Calculated properties

In replacing Si near the interface of an amorphous SiO2 layer on amorphous InGaZnO4, 0.3 Å from interface 2 in a-SiO2, coordinated by 4 O by DFT (r2SCAN) (remark: one site in one model; the same calculation in HSE06 missed its lab check) => transition level above valence band of amorphous InGaZnO4 (0/-1) 0.10 eV
interstitial-type O defect near the boundary of non-crystalline Al2O3 on non-crystalline InGaZnO4, 4.4 Å from interface 1 in a-InGaZnO4, bonded to 2 O for q = +2 and to 2 Ga + 1 Zn for q = -2 by HISS (remark: one site in one model; a metastable level in HSE06; includes a wider rearrangement of the stack; its depth differs with its charge; the same calculation in HSE06 missed its lab check) => transition level above valence band of amorphous InGaZnO4 (+2/+1) 1.43 eV